DFT results

At the RPBE level, a Ga dangling bond (backed by three N) near the interface of SiO2 on the polar faces of Al0.25Ga0.75N (0.6 Å into the Al0.25Ga0.75N from interface 1, the metal face, (0001), of Al0.25Ga0.75N against SiO2, total charge 0, reaction: Ga-H → bare Ga + H on a nearby anion) (remark: one path at one site in one model; the end is hardly a minimum; the products have a lower arrangement; not checked against measurements) shows a reaction energy of 1.90 eV.
At the DFT (r2SCAN) level, a regular Hf-O bond near the Hf0.5Zr0.5O2(100) (orthorhombic)/Al2O3 (amorphous) interface (0.0 Å into the amorphous Al2O3 from interface 1, total charge 0, reaction: among the atoms of Hf-O + H2, a step that breaks Hf-O and H-H and forms Zr-H, Al-H and O-H) (remark: one path at one site in one model; not checked against measurements) shows a reaction energy of 0.66 eV.
According to hybrid DFT (HSE06), an As dangling bond (backed by two Ga and one In) near the interface of Al2O3 on In0.5Ga0.5As(110) (1.0 Å into the In0.5Ga0.5As from interface 1, the upper (110) face of In0.5Ga0.5As against Al2O3, total charge 0, reaction: As• + H2O → As-OH + H) (remark: one path at one site in one model; the released atom ends up bonded, not free; an end point may not be fully relaxed; the path dips below its start; not checked against measurements) has a reaction energy of 1.19 eV.
At the hybrid DFT (HSE06) level, DB_As (back bonds to two Ga) near the interface between Al2O3 and (001)-oriented GaAs with As termination (0.7 Å into the GaAs from interface 1, the upper As-terminated (001) face of GaAs against Al2O3, total charge 0, reaction: among the atoms of As-H + H2O, a step that breaks As-H and O-H and forms As-As, Al-O and H-H) (remark: one path at one site in one model; not checked against measurements) shows a reaction energy of -0.59 eV.
At the r²SCAN+rVV10 level, an N dangling bond with three Ga back bonds close to the interface of HfO2 on (0001) GaN (1.1 Å into the GaN from interface 2, the N face, (000-1), of GaN against HfO2, total charge 0, reaction: N-H + H′2 → N-H′ + HH′) (remark: one path at one site in one model; the path dips below its start; not checked against measurements) shows a reaction energy of -1.01 eV.
At the HISS level, a Si dangling bond (backed by three Si, a centre of the Pb family) near the interface of SiO2 on (001)-oriented Si (structure model 3) (0.9 Å into the Si from interface 1, total charge 0, reaction: Si-F → bare Si + F in a nearby bond) (remark: one path at one site in one model; not checked against measurements) shows a reaction energy of 1.87 eV.
At the DFT (r2SCAN) level, an O vacancy near the interface of SiO2 on Ge(001) (0.5 Å into the amorphous SiO2 from interface 1, total charge 0, reaction: Si-Ge + H2 → Si-H + H-Ge) (remark: one path at one site in one model; an end point may not be fully relaxed; may include a change elsewhere in the stack; the path dips below its start; the reactants have a lower arrangement; not checked against measurements) shows a reaction energy of -0.71 eV.
At the RPBE level, a Si•(Si₂O) dangling bond near the SiO2/Si0.75Ge0.25(001) interface with the Si0.75Ge0.25 held to the Si in-plane lattice (0.7 Å into the Si0.75Ge0.25 from interface 2, total charge 0, reaction: Si-F → bare Si + F in a nearby bond) (remark: one path at one site in one model; not checked against measurements) shows a reaction energy of 1.94 eV.